DFT results

Calculations on a Ga atom (bonded to 4 O; to 5 O without the defect; 2.37 Å from the defect) at an O vacancy (charge +2; the missing O was bonded to 4 Ga; nearest metals Ga at 2.1 Å, Ga at 2.1 Å, Ga at 2.3 Å, Ga at 2.4 Å and Ga at 3.1 Å) in Ga2O3 in the amorphous state with LAK on r2SCAN geometries (remark: such values missed their lab check; a learned potential made the glass) yield a nuclear quadrupole coupling constant C_Q of ⁷¹Ga of -11.3 MHz. With r2SCAN+rVV10, we obtain for the band of the Si-N stretch of NH bonded to Hf and Si (one mode per cell) at the reacting site after the step N-H* + Hf(NEtMe)4 → N-Hf(NEtMe)3* + HNEtMe on (0001)-oriented β-Si3N4 with 6.0 NH2 and 6.0 NH surface species per nm² (supercell cross-section 1.5 nm²) (remark: the product may have lower forms) a mean bond length ⟨r⟩ of the stretching bonds of 1.704 Å, a Cartesian force constant of the bonded pair projected onto the bond axis of 20.8 eV/Å² and a fraction of the band's vibrational character from the assigned motion of 34 %.